Calculated properties

We ran r2SCAN on rhombohedral LaAlO3 (R-3c, rhombohedral) (uniaxial strain ε = -1% along [11-20]) and found that its mean ε_trans is 0.278 %.